Calculated properties

At the HSE06+D3 level, C6H10Cl4N4Pt in P-1 (at 0.5 GPa) shows a computed energy band gap of 3.87 eV.
According to DFT-LDA, Sn2GeTe6 in R-3 (remark: doubtful) has an average DOS within approximately ±0.2 eV of the Fermi level of 0.544 states/eV per atom.
At the r2SCAN meta-GGA level, SnCu2O2Te in #44 shows an average volume per atom of 17.2 Å³ per atom.
According to HSE12s, TiMnF6 in #2 has a computed energy band gap of 4.27 eV.